First-principles data

At the r²SCAN+rVV10 level, the reaction BuSH → SBu* + H* (by S-H scission, with the H going to the surface's O; BuSH = butanethiol) on Ru(0001) + (2×2)-O_hcp at θ = 1/4 (1.01 nm² cell) shows a transition-state Bader charge of the reacting Ru atom of 0.27 e, a transition-state Bader charge of the reacting O atom of -1.05 e, a transition-state Bader charge of the reacting S atom of -0.33 e and a transition-state Bader charge of the reacting H atom of 0.46 e.